Simulation summary

We ran HSE06 hybrid DFT on oxygen interstitial (O_i) in amorphous Ga-Zn oxide with Ga:Zn = 1:2 (site hosting a peroxide (O₂²⁻) unit at defect charge 0, one O lying 1.92 and 2.08 Å from two Zn atoms, the other 1.88 Å from Ga and 2.03 Å from Zn) (remark: a learned potential made the glass; not checked against measurements, and a related check on crystals missed; a single hole may be bound too weakly; one site in one model; includes a lasting rearrangement of the glass) and found that its effective two-electron correlation energy (U_eff) is -0.31 eV.